Computed values

Al6PAs5 in P-4m2, No. 115, neutral aluminum vacancy defect (site 3 of 3), pure-element reservoirs, 48-atom supercell | DFT-HSE06 (remark: doubtful: it includes the strain energy of another functional's geometry) | formation energy E_f: 4.1 eV
Ni2AuAgSn4 in C2/m, No. 12 | DFT-PBEsol | electronic DOS in a window of about ±0.4 eV centered on the Fermi energy: 0.449 states/eV per atom
ordered AlP0.5As0.5 in C2, No. 5, neutral phosphorus vacancy defect (site 1 of 3), 36-atom host supercell | DFT-r2SCAN | mean radial shift ⟨Δr⟩ of the defect's first neighbours (negative if inward): -0.151 Å | maximum host-atom displacement: 0.251 Å
TiN3Cl3 in P-1, No. 2, sulfur on the chlorine site (site 2 of 3), 1/12 substitution | PET-OMat-S+D3(BJ) (machine-learned potential) | substitution energy E_sub: 2.7 eV